Calculated properties

formula	symmetry	system	functional	work function [eV]
Y$_{5}$Os$_{4}$Ge$_{10}$(110) surface	P4/mbm, #127	-	r2SCAN	3.65
L21 Ni$_{2}$MnIn(331) surface	-	-	r2SCAN	4.28
NdMgGa$_{2}$(116) surface	I4$_{1}$/amd, #141	-	r2SCAN	3.88
Hf$_{2}$ReCo(111) surface	Fm-3m, #225	-	r2SCAN	3.62
ScPd$_{6}$Sn(101) surface	P4/mmm, #123	-	r2SCAN	4.18
Ti$_{2}$WAl(111) surface	Fm-3m, #225	-	r2SCAN	3.90
Ni$_{3}$Pd$_{2}$Ga$_{10}$(0001) surface	R-3m, #166	spin polarization neglected	r2SCAN	4.39
FeCo$_{2}$B(101) surface	Pnma, #62	-	r2SCAN	4.34
La$_{2}$RuCu$_{2}$(010) surface	Cmcm, #63	-	r2SCAN	2.23
La$_{2}$Ni$_{3}$(131) surface	Cmce, #64	spin polarization neglected	r2SCAN	2.67
TmRu$_{2}$Si$_{2}$(001) surface	I4/mmm, #139	-	r2SCAN	2.64
Rh$_{2}$ZnTe(11-23) surface	R-3m, #166	-	r2SCAN	4.68
Ti$_{3}$C(10-14) surface	R-3m, #166	-	r2SCAN	3.68
NiCuGe	P63/mmc	(0001) surface, no spin	r2SCAN	4.53
Sr2Pt6Si	R-3m	(20-25) surface	r2SCAN	4.07
Ir$_{4}$Si$_{3}$As$_{2}$Te$_{3}$(101) surface	C2, #5	-	r2SCAN+rVV10	4.83